{"compound": "Bi4S4ICl3", "space_group": "P3m1, No. 156", "method": "HSE06+D3(BJ)", "CBM effective mass [m0]": 0.44}
{"compound": "PbSc2RuO6", "space_group": "R3", "system": "+1% biaxial strain in the (0001) plane", "method": "SevenNet-l3i5 (machine-learned potential)", "energy difference ΔE with respect to the unstrained lattice [meV/atom]": 1.741, "avg. in-plane stress (+ = tension) [GPa]": 2.143}
{"compound": "AlBN2", "space_group": "P-4m2, No. 115", "system": "P = 7.5 GPa", "method": "DFT (PBEsol)", "wavenumber of the lowest-lying optical phonon at the Brillouin zone centre (negative if imaginary) [cm^-1]": 226.4, "Tr(κL)/3 at 300 K [W/(m K)]": 152.7, "basal-plane (⊥ c) lattice thermal conductivity at T = 300 K [W/(m K)]": 177.4, "directionally averaged lattice thermal conductivity at 300 K without isotope scattering [W/(m K)]": 156.8}
{"compound": "TiMn2Ga", "space_group": "Fm-3m, No. 225", "system": "(001) in-plane biaxial strain of -2.4%", "method": "DFT-LDA", "remark": "doubtful", "N(E) within ~0.2 eV of EF [states/eV per atom]": 0.708, "avg. Fermi velocity vF [10⁵ m/s]": 1.712, "spin polarization around the Fermi energy [%]": -72.24, "maximum local spin moment [μ_B]": 1.776}
{"compound": "K2NaBi", "space_group": "P6_3/mmc, No. 194", "method": "r²SCAN-L", "remark": "doubtful: the gap is so narrow that the bands may be inverted", "harmonic average of the effective mass of holes over crystal directions [m0]": 0.626}
{"compound": "KMg2Cd2As3", "space_group": "R-3m", "method": "DFT (r2SCAN)", "lattice constant a [angstrom]": 4.448, "c-axis length [angstrom]": 35.94, "mass per unit volume [g cm⁻³]": 4.347, "average nearest-neighbor distance ⟨dNN⟩ [angstrom]": 2.733}
{"compound": "K4ZnSb2", "space_group": "R-3m", "method": "DFT-LDA", "theoretical Eg [eV]": 0.98}
{"compound": "BaSr2Hf3O9", "space_group": "P4/mmm, No. 123", "method": "MACE-MPA-0+D3(BJ) (machine-learned potential)", "bulk modulus B [GPa]": 168}
{"compound": "Sc2TiGaO", "space_group": "P4/mmm, No. 123", "method": "TM", "average volume per atom [Å³/atom]": 15.5}
{"compound": "ZnCd3SSe2Te", "space_group": "Cm, No. 8", "system": "uniaxial [010] strain of +2%", "method": "PET-OMat-S (machine-learned potential)", "wavenumber of the lowest-lying optical phonon at the Brillouin zone centre (negative if imaginary) [cm^-1]": 33.41}
{"compound": "Cu2ZnPbS2Se2", "space_group": "Fmm2, No. 42", "method": "DFT (PBEsol)", "remark": "without LO-TO splitting", "highest Γ-point phonon frequency [cm^-1]": 295}
{"compound": "YMnFeGe2", "space_group": "I-4m2, No. 119", "method": "DFT-LDA", "remark": "doubtful: the result may owe much to the strain of another method's geometry", "total magnetic moment per atom [μ_B/atom]": 0.72}
{"compound": "rock-salt SrO", "space_group": "Fm-3m", "system": "+0.8% biaxial strain in the (001) plane", "method": "DFT (PBEsol)", "static dielectric constant κ": 20.3, "experimental value": "unstrained SrO (rocksalt, Fm-3m): static permittivity = 13.1"}
{"compound": "MgS", "space_group": "P4_2/mnm, No. 136", "method": "PET-OMat-S (machine-learned potential)", "wavenumber of the lowest-lying optical phonon at the Brillouin zone centre (negative if imaginary) [cm^-1]": 44.62}
{"compound": "NbNi5", "space_group": "F-43m, No. 216", "system": "P = 4 GPa", "method": "PET-OMat-S (machine-learned potential)", "remark": "without LO-TO splitting", "highest Γ-point phonon frequency [cm^-1]": 454}
{"compound": "WAs2", "space_group": "C2/m, No. 12", "system": "(001) in-plane biaxial strain of -0.5%", "method": "MS-B86bl", "N(E) within ~0.2 eV of EF [states/eV per atom]": 0.358, "energy difference ΔE with respect to the unstrained lattice [meV/atom]": 0.858, "avg. in-plane stress (+ = tension) [GPa]": -1.607}
{"compound": "TaNb5N6", "space_group": "P-6m2", "method": "BLYP", "theoretical Eg [eV]": 0.00}
{"compound": "Mg4ZnO5", "space_group": "I4/mmm", "method": "DFT (PBEsol)", "wavenumber of the lowest-lying optical phonon at the Brillouin zone centre (negative if imaginary) [cm^-1]": 130.6, "average ε∞": 3.560, "Tr(κL)/3 at 300 K [W/(m K)]": 20.08, "basal-plane (⊥ c) lattice thermal conductivity at T = 300 K [W/(m K)]": 22.42, "directionally averaged lattice thermal conductivity at 300 K without isotope scattering [W/(m K)]": 20.95, "direction-averaged n(0)": 1.887}
{"compound": "Ta7Al", "space_group": "Cmmm, No. 65", "system": "in the unit cell of V7Al", "method": "DFT (PBEsol)", "EPC constant λ": 0.546, "conduction-electron mean free path at 300 K [nm]": 5.370}
{"compound": "SrGaH5", "space_group": "F-43m, No. 216", "method": "DFT (PBEsol)", "remark": "without LO-TO splitting", "highest Γ-point phonon frequency [cm^-1]": 1795}
{"compound": "P2Te5", "space_group": "Fdd2, No. 43", "method": "DFT (PBEsol)", "average volume per atom [Å³/atom]": 36.1}
{"compound": "double perovskite Ba2LuTaO6", "method": "rSCAN", "theoretical minimum direct band gap [eV]": 3.986}
{"compound": "Sc3InN4", "space_group": "C2/m, No. 12", "method": "DFT (r2SCAN)", "remark": "without LO-TO splitting", "highest Γ-point phonon frequency [cm^-1]": 626}
{"compound": "Ag4Br3I", "space_group": "I-42m, No. 121", "method": "r²SCAN+D3(BJ)-ATM", "average ε∞": 4.159, "direction-averaged n(0)": 2.039}